hydroxylated wurtzite ZnO(0001) surface with 5.6 OH per nm² in bridge sites, Si atom (bonded to N and 3 C) of intact adsorbed SiMe3(NMe2), coverage 0.92 per nm² by r²SCAN+rVV10 (remark: the slab has an unscreened polarization field; a bond of the surface opens) → d(Si–N) 1.80 angstrom, shortest Si–C bond 1.86 angstrom, d_max(Si–C) 1.87 angstrom, Δz above the uppermost heavy atom of the adsorbate-free surface 2.1 angstrom
(0001) surface of β-Si3N4 with NH2 and NH coverages of 6.0 and 6.0 nm⁻², Si atom (in C6H18N3Si; bonded to 3 N, and to N of the surface) of the adsorbed product of the step N-H* + SiH(NMe2)3 → N-Si(NMe2)3* + H2, coverage 0.67 per nm² by r²SCAN+rVV10 (remark: the product may have lower forms) → d(Si–N) 1.73 angstrom, interatomic distance of the Si-N bond (adsorbate to substrate) 1.72 angstrom, Δz above the uppermost heavy atom of the adsorbate-free surface 1.8 angstrom